We ran transition-state theory on ωB97M-V//r²SCAN+rVV10 on the reaction O-SiH3* + H2O2 → O-SiH2(OH)* + H2O (oxidant's insertion; following O-H* + SiH3(NiPr2) → O-SiH3* + HNiPr2; the grafted Si is bonded to one O of the surface) on silanol-terminated SiO2(101) in the α-cristobalite structure, αOH = 4.9 OH/nm² (single silanols only) (periodic surface cell, 1.63 nm²) (remark: not checked against measurements) and found that its log10 k (s⁻¹) for barrier crossing from the adsorbed state, 300 °C is -0.6 and its log10 k (s⁻¹) for barrier crossing from the adsorbed state, 400 °C is 1.2.
We ran transition-state theory on HSE06-D3(BJ)//r²SCAN+rVV10 with a ωB97M-V cluster correction on the reaction Si-H* + Ti(C5Me5)(OMe)3 → Si-Ti(C5Me5)(OMe)2* + MeOH (ligand exchange on a hydrogen-ended surface) on Si(100)-(2×1), with one H on each dimer atom (1.18 nm² cell) (remark: not checked against measurements; the products lie above the transition state; the saddle may be that of another motion) and found that its log10 k for the surface reaction of the adsorbed reactant (k in s⁻¹, 100 °C) is -5.7, its log10 k for the surface reaction of the adsorbed reactant (k in s⁻¹, 200 °C) is -1.8, its log10 k for the surface reaction of the adsorbed reactant (k in s⁻¹, 300 °C) is 0.7 and its log10 k for the surface reaction of the adsorbed reactant (k in s⁻¹, 400 °C) is 2.5.
We ran transition-state theory on r²SCAN+rVV10 on the reaction F* + H* → HF(g) (recombinative desorption) at neighbouring atoms of two dimers in one row (Ge-F and Ge-H) on otherwise clean Ge(001)-(2×1) surface (periodic surface cell, 2.56 nm²) (remark: this method missed its lab check on barriers) and found that its decadic logarithm of the kinetic constant for passing over the barrier, k in s⁻¹, at 300 °C is -1.1, its decadic logarithm of the kinetic constant for passing over the barrier, k in s⁻¹, at 400 °C is 1.0 and its decadic logarithm of the kinetic constant for passing over the barrier, k in s⁻¹, at 500 °C is 2.6.